DFT results

compound & space group & theory & result \\
\hline
Ta$_3$Co & #123 & r²SCAN & V/N 16.0 Å³ per atom \\
SrCaRhGa & #160 & r2SCAN+rVV10 & average DOS within approximately ±0.2 eV of the Fermi level 0.653 states/eV per atom; Fermi-surface average of v$_F$ 4.709 10⁵ m/s \\